Task: estimate the r2SCAN result for LiBaP (P-6m2).
Answer: p-type Fermi surface complexity factor Nv*K* at 10²⁰ cm⁻³ and 600 K 2.0 and hole power factor ratio, most favourable axis to randomly oriented grains 1.73